## Me-amd adsorbed on Ru(10-15) precovered with 3.0 O per nm², 1.35 nm² cell, Me-amd: N,N'-dimethylacetamidinate
r2SCAN+rVV10//rev-vdW-DF2 results
remark: the same calculation in rev-vdW-DF2 missed its lab check on clean surfaces
ΔE_form with CH₄, NH₃ and H₂ gases as the energy reference: 2.62 eV
weakening of adsorption relative to the clean surface (positive if weaker): 0.39 eV

## low-density a-InGaZnO₄ (5.53 g/cm³) with interstitial Cl, where at charge -1 it settles as chloride, Cl forming 2.23 Å and 2.44 Å bonds to Zn, Fermi level at the bottom of the conduction band, ½Cl₂ as the reference state
HISS results
remark: a learned potential made the glass; not checked against measurements; one site in one model
E_form, charge state -1: -1.87 eV

## Al(Me-amd)I adsorbed on Al/Cu-terminated θ-CuAl2(101), Me-amd: N,N'-dimethylacetamidinate
r2SCAN+rVV10//rev-vdW-DF2 results
remark: the same calculation in rev-vdW-DF2 missed its lab check
formation energy with Al(s), CH₄(g), NH₃(g), HI(g) and H₂(g) as reference species: 1.30 eV

## NH₂NH adsorbed on Mo(110) already carrying 1.8 CH₂CHCHCH₂ adsorbates per square nanometre, 1.12 nm² surface supercell
r2SCAN+rVV10//rev-vdW-DF2 results
remark: the same calculation in rev-vdW-DF2 missed its lab check on clean surfaces; the layer has a lower arrangement that the search missed
formation energy (reference species: NH₃(g), H₂(g)): -0.04 eV
weakening of adsorption relative to the clean surface (positive if weaker): 0.31 eV

## Al(C₂H₅)₃I adsorbed on Al-terminated D023-ZrAl₃(110)
optB88-vdW//rev-vdW-DF2 results
remark: the same calculation in rev-vdW-DF2 missed its lab check
formation energy referenced to solid Al and gas-phase CH₄, HI and H₂: 1.22 eV

## Al(CH3)2Cp adsorbed on Al/Cu-terminated η2-CuAl(001) (axes b < c < a)
r2SCAN+rVV10//rev-vdW-DF2 results
remark: the same calculation in rev-vdW-DF2 missed its lab check
formation energy (against Al(CH3)2Cp(g)): -1.69 eV
ΔEf (vs. Al(s), CH₄(g), H₂(g)): 6.20 eV

## V_O in a-In-Sn-O (In:Sn = 5:1), site average, EF at the conduction-band edge, referenced to ½O₂
r2SCAN meta-GGA results
remark: a learned potential made the glass; not checked against measurements; some of its traps are shallow in r2SCAN, and may ionise in a larger cell; at some sites another trap is over 1 eV lower
E_form, charge state 0: 3.51 eV

## CHCCHCC adsorbed on Al/Co-terminated CoAl(110) precovered with 4.4 O per nm², 0.91 nm² cell
optB88-vdW//rev-vdW-DF2 results
remark: the same calculation in rev-vdW-DF2 missed its lab check on clean surfaces; the layer rearranges into a lower form than its reference
formation energy (reference species: CH₄(g), H₂(g)): 6.61 eV
weakening of adsorption relative to the clean surface (positive if weaker): 0.51 eV

## CH₃N(CH)CH adsorbate on the Al/Ru-terminated RuAl(110) facet
RPBE//rev-vdW-DF2 results
remark: the same calculation in rev-vdW-DF2 missed its lab check
ΔE_form with CH₄, NH₃ and H₂ gases as the energy reference: 4.33 eV

## Cp adsorbed on Si/Ti-terminated Ti5Si3(0001)
r2SCAN+rVV10//rev-vdW-DF2 results
remark: the same calculation in rev-vdW-DF2 missed its lab check; run without spin, with rev-vdW-DF2's change with spin added; the program warned about an electronic state
formation energy (reference species: CH₄(g), H₂(g)): 4.42 eV

## H interstitial near the amorphous La₂O₃/amorphous SiO₂ interface, 4.0 Å into amorphous La₂O₃ from interface 1, bonded to 1 La + 1 O at charge +1 and to 3 La at charge -1, EF at the VBM of amorphous La₂O₃, vs H₂ molecules
r2SCAN meta-GGA results
remark: one site in one model; the H stays a proton, with its electrons on the stack's own atoms; a charge may be bound only by the small cell; not checked against measurements
E_form(q = 0): 0.76 eV

## silicon vacancy close to the interface between a SiO₂ overlayer and 4H-SiC(11-20), 6.8 Å into the 4H-SiC from interface 1, at a site bonded to 4 C, Fermi level at the VBM of 4H-SiC, against Si
HSE06 hybrid DFT results
remark: one site in one model; the defect moves or rebonds away from this site; not checked against measurements
E_form(q = +2): 3.99 eV
E_form(q = +1): 5.20 eV
E_form(q = 0): 7.32 eV

## O interstitial near the amorphous SiO₂/amorphous InGaZnO₄ interface, 4.7 Å into the amorphous InGaZnO4 from interface 1, bonded to 1 Ga + 1 In + 1 O at charge +2, bonded to 2 Ga + 2 In at charge -2, Fermi level at the VBM of amorphous InGaZnO4, against O2 molecules
r2SCAN meta-GGA results
remark: one site in one model; its depth differs with its charge; not checked against measurements
E_form(q = +2): 0.68 eV
E_form(q = +1): 0.81 eV

## H_O (one H in an O vacancy) in amorphous In₂O₃, modelled in 150-atom cells, mean over sites, Fermi level at the conduction band minimum, against ½O₂ and ½H₂
DD-PBE0 results
remark: a learned potential made the glass; not checked against measurements
E_form, charge state +1: 2.53 eV

## Co(acac) adsorbed on Co/Si-terminated CoSi2(110), acac: acetylacetonate
RPBE//rev-vdW-DF2 results
remark: the same calculation in rev-vdW-DF2 missed its lab check
formation energy referenced to solid Co and gas-phase CH₄, H₂O and H₂: 5.42 eV

## NH/NiAl(110) adsorption system (Al/Ni-terminated, 5.3 Al(CH₃)/nm² preadsorbed), 0.94 nm² surface supercell
r2SCAN+rVV10//rev-vdW-DF2 results
remark: the same calculation in rev-vdW-DF2 missed its lab check on clean surfaces; an adsorbed state may be short-lived
formation energy (reference species: NH₃(g), H₂(g)): -0.02 eV
weakening of adsorption relative to the clean surface (positive if weaker): 0.33 eV